## amorphous Al2O3 with 7.2 F per nm², surface F atom (bonded to Al; 0.3 Å above the adsorbate-free surface's top heavy atom) beside intact adsorbed aniline, coverage 0.90 per nm²
r2SCAN ΔSCF on r2SCAN+rVV10 geometries results
remark: its lab check passed, but had no case like this; one small patch, and a learned potential made the glass; the surface is metastable, as it has a lower form; a bond of the surface opens
F 1s XPS binding energy referred to the vacuum level of the surface before adsorption and calibrated to a single measured peak: 691.37 eV